Calculated properties

Task: estimate the r2SCAN, from the optical spectrum result for Cd2Hg2Na11 [P-3m1].
Answer: Drude plasma frequency 4.31 eV

Q: What does r2SCAN meta-GGA give for LiAlC2N4 [C2/c]?
A: The εs is 10.0.

Q: What does G0W0 from r2SCAN give for LiSi6As3 [Cc] (start: r²SCAN)?
A: The min. Eg^dir (G0W0, r2SCAN start) is 1.33 eV and the r2SCAN-based G0W0 direct–fundamental gap difference is 0.14 eV.

Q: What does RPBE against the same mixture give for HgNi [Pm-3m] (compare: mixture)?
A: The RPBE formation energy with respect to the mixture of competing phases is 240 meV per atom.